The reaction [C11H19O2]* + HfCl4 → Cl* + [C11H19O2]HfCl3 at a full inhibitor layer of 2,2,6,6-tetramethyl-3,5-heptanedione (enol) (bound by Hthd + OH* → C11H19O2* + H2O; 1.4 per nm²) on a-SiO₂ (4.1 OH/nm²) (1.45 nm² cell) was studied in rev-vdW-DF2//r2SCAN+rVV10 (remark: not checked against measurements; one patch of a glass that a learned potential made; the reference layer relaxed to a lower form; the slab has a lower form), where its adsorbed-product state energy with respect to the isolated reactants equals -0.07 eV and its reaction energy to the fully separated products, referenced to the separated reactants equals -0.07 eV. Within r2SCAN+rVV10//rev-vdW-DF2, CH₂C(ads) → CHC(ads) + H(ads) on Ir(111) at an I precoverage of 3.9 nm⁻² (1.03 nm² cell) (remark: not checked against measurements) is found to have a ΔE of reaction with adsorbates at infinite separation of 0.85 eV.